First-principles data

SOGGA gives Hf substituting for Zr in ZrAgIn2 (space group P4/mmm) (1 in 8) a density of states within about 0.4 eV of the Fermi level of 0.401 states/eV per atom.
DFT (PBEsol) predicts that ZrMn2B2 (space group I4/mmm) has a density of states within about 0.4 eV of the Fermi level of 0.741 states/eV per atom, a spin polarisation near the Fermi level of 42.32 % and a largest spin moment on one atom of 1.019 μB.